formula & system & theory & remark & result \\
\hline
CHC(C)O(ads) on Mo(321) & - & r2SCAN+rVV10//rev-vdW-DF2 & the same calculation in rev-vdW-DF2 missed its lab check & formation energy (against CH4(g), H2O(g) and H2(g)) 2.29 eV \\
a-Ga2O3 & Ga atom (neighbours O at 1.89, 1.93, 1.94 and 1.99 Å; H at 1.62 Å; nearest metal Ga at 2.78 Å; 1.62 Å from the defect) at an O vacancy holding one H (charge 0; as H on metal; the missing O was bonded to 3 Ga; nearest metals Ga at 1.8 Å, Ga at 2.0 Å, Ga at 2.2 Å, Ga at 3.2 Å and Ga at 3.3 Å) & HSE06 on r2SCAN geometries & not checked against measurements; a learned potential made the glass; this method's Ga and In couplings were 30 to 70% too small in two measured radicals; the isotropic part lacks core polarization; this form is never the stable one in HSE06 & isotropic ⁶⁹Ga hyperfine coupling 441 MHz; principal ⁶⁹Ga hyperfine value (smallest in size) 425 MHz; principal ⁶⁹Ga hyperfine value (middle in size) 425 MHz; principal ⁶⁹Ga hyperfine value (largest in size) 474 MHz \\
amorphous SiO2 with 4.1 OH groups per square nanometer & reaction O-H* + (O)2SiCl2* → (O)3SiCl* + HCl (later ligand exchange; following O-H* + SiCl4 → O-SiCl3* + HCl and then O-H* + O-SiCl3* → (O)2SiCl2* + HCl; the grafted Si is bonded to two O of the surface), 1.45 nm² cell & r2SCAN+rVV10 & may be largely strain; one patch of a glass that a learned potential made & zero-point correction to the reaction energy (to the separated products) -0.13 eV \\
the first transition state in the aqueous cleavage of the Si-N bond of Si(OH)3-N(SiH3)2 (a cluster model of silicon nitride) by water & 3 further explicit waters, in pure water, associative path; at this point: Si-O forms and 2 H transfers & B3LYP-D4/C-PCM & - & Si-N distance (bond to the leaving group) 1.766 Å; magnitude of the imaginary frequency 639 cm-1; Si-O distance (forming bond) 1.820 Å; angle between the forming bond and the bond to the leaving group 91 degrees \\
gaseous tetramethoxotin (Sn(OMe)4) & C atom (bonded to 3 H and O; one of 4 alike), isolated molecule & HSE06 ΔSCF on r2SCAN+rVV10 geometries & - & core-level C 1s binding energy (from the vacuum level, calibrated to one measured line) 292.11 eV; core-level C 1s binding-energy shift (relative to C bonded to 4 H in gaseous CH4) 1.27 eV \\
the gas-phase dissociative electron attachment e⁻ + AlH3 → AlH2 + H⁻ & - & ωB97M-V//ωB97X-D3(BJ) & not checked against measurements & thermochemical threshold energy at 0 K 2.88 eV \\
low-density a-InGaZnO4 model with ρ = 5.24 g·cm⁻³ & Zn atom (bonded to 4 O; 2.54 Å from the defect) at interstitial H (charge -1; as a hydroxyl; nearest metals Zn at 2.5 Å, In at 2.7 Å, Zn at 2.7 Å, Ga at 3.0 Å and Zn at 3.2 Å) & DFT-r2SCAN & such values missed their lab check; a learned potential made the glass; metals trap two of the electrons, and in HSE06 such forms are almost never as stable as charge +1; includes a lasting rearrangement of the glass & quadrupole coupling C_Q of ⁶⁷Zn -26.0 MHz; field-gradient asymmetry η 0.40 \\
bare Ru(0001) slab & reaction [C3H9OSi]* + Hf(NMe2)4 → NMe2* + [C3H9OSi]Hf(NMe2)3* (Hf(NMe2)4 = tetrakis(dimethylamido)hafnium) at a full inhibitor layer of methoxytrimethylsilane (bound by SiMe3(OMe) → SiC4H11O* + ½ H2; 2.5 per nm²), less one molecule per cell,, 1.57 nm² cell & r2SCAN+rVV10 & not checked against measurements; from a constrained structure, not a true saddle & transition-state energy (relative to the separated reactants) -0.02 eV; activation barrier (from the adsorbed state) 1.65 eV \\
gas-phase dissociative ionization e⁻ + Nb(NtBu)H2 → Nb(NtBu)H + H⁺ + 2 e⁻ & - & ωB97M-V//ωB97X-D3(BJ) & not checked against measurements & thermochemical threshold energy at 0 K 16.46 eV \\
Ir(cyclo[CCH2CH2CHCHCH2CH2CH])Cp adsorbed on Ir(211) & - & rev-vdW-DF2 & - & net Bader charge on the adsorbate -0.20 e; work function change on adsorption (one adsorbate per 1.82 nm²) -1.07 eV; highest harmonic wavenumber of the adsorbate 3103 cm-1 \\
one Cu atom on a free-standing octahedral (1T) SnS2 monolayer missing one S atom from the upper face and a nearest S atom from the lower face & - & r2SCAN+rVV10 & not checked against measurements & barrier to pass through the sheet from where it lands 0.98 eV \\
clean RuAl(110) & I atom (bonded to Si, and to 2 Ru and Al of the surface; one of 2 alike) of intact adsorbed SiI4, coverage 1.00 per nm² & r2SCAN ΔSCF on r2SCAN+rVV10 geometries & not checked against measurements; at best metastable, as a reacted form is lower & core-level I 3d5/2 binding-energy shift (relative to I bonded to Si in gaseous SiI4, after adding the adsorbate-free surface's work function) -1.92 eV; initial-state part of the I 3d5/2 shift (relative to I bonded to Si in gaseous SiI4, after adding the adsorbate-free surface's work function) 0.79 eV; final-state (screening) part of the I 3d5/2 shift (relative to I bonded to Si in gaseous SiI4, after adding the adsorbate-free surface's work function) -2.71 eV \\
non-crystalline SiOCN with 11 atom % H (represented by Si40O40N18C10H14) & one Ne atom, at one cell's bottleneck, in a ring of 11 Si, 2 C, 2 N and 7 O atoms, centred 2.25 Å from the nearest atom of the undisturbed glass, closest contact Ne to H 2.30 Å & r2SCAN on r2SCAN+rVV10 geometries & not checked against measurements; the glass is a bond-switching model; the top is approximate, as no saddle converged & barrier to permeation (highest point of the easiest path through the glass, relative to the free gas) 0.05 eV; barrier to diffusion (highest point of the easiest path through the glass, relative to the lowest site) 0.10 eV \\
elementary step Mo(NH3)F4* → Mo(NH2)F4* + H* on β-Mo2N(001) (Mo/N termination) & - & rev-vdW-DF2 & - & N-H distance in the transition state (breaking bond) 1.34 Å; magnitude of the transition state's imaginary frequency (rigid slab) 1162 cm-1; net Bader charge on the adsorbate in the transition state -1.21 e; zero-point correction to the forward barrier -0.16 eV \\
hydrogenated amorphous silicon carbide (SiC:H) with 42% H (modelled as Si40C44H60) & reaction Si-H + H2O → Si-OH + H2 of one molecule with one Si-H bond, at one 1.49 Å bond picked for a low transition state, with the attacked Si bonded to H at 1.49, C at 1.86, C at 1.90 and C at 1.92 Å, and the leaving H to 1 Si, at the transition state & r2SCAN+rVV10 & the glass is a bond-switching model & Bader charge of the attacked Si 2.82 e; Bader charge of the leaving H -0.60 e; Bader charge of the molecule's O -1.37 e; Bader charge of the transferred H 0.56 e \\
gaseous WClBr4⁻ & triplet, anion of: tetrabromochlorotungsten & ωB97X-D3(BJ) & - & largest Br-W-Cl angle 120 degrees \\